According to RPBE on rescaled PBEsol geometries, the solute Mg on the (100) surface of Cu in Fm3̄m (on unreconstructed stepped (9 1̄ 1) with 11.4 Å terraces and step edges parallel to [011], one Mg every 7.6 Å along the step direction) (remark: the same calculation in r2SCAN+rVV10 missed its lab check) has a terrace-to-step segregation energy (lowest-energy site on each, positive for enrichment at steps) of -0.07 eV, a change in step formation energy per unit length when Mg moves from a terrace site to a step site of 9 meV/Å, a log10 of the step-to-terrace site occupancy ratio (most stable site of each, dilute Boltzmann estimate at 25 °C) of -1.2, a log10 of the step-to-terrace site occupancy ratio (most stable site of each, dilute Boltzmann estimate at 200 °C) of -0.7 and a log10 of the step-to-terrace site occupancy ratio (most stable site of each, dilute Boltzmann estimate at 400 °C) of -0.5.
According to PBEsol, adsorbed atomic O on the (111) surface of Ir in Fm3̄m (unreconstructed stepped (332) slab, type-B close-packed step edge with a triangular microfacet, terraces 12.5 Å across, 8.1 Å of step per O atom) (remark: the same calculation in r2SCAN+rVV10 missed its lab check) has a terrace-to-step segregation energy (lowest-energy site on each, positive for enrichment at steps) of 0.67 eV, a change in step formation energy per unit length when O moves from a terrace site to a step site of -83 meV/Å, a log10 of the step-to-terrace site occupancy ratio (most stable site of each, dilute Boltzmann estimate at 25 °C) of 11.4, a log10 of the step-to-terrace site occupancy ratio (most stable site of each, dilute Boltzmann estimate at 200 °C) of 7.2 and a log10 of the step-to-terrace site occupancy ratio (most stable site of each, dilute Boltzmann estimate at 400 °C) of 5.0.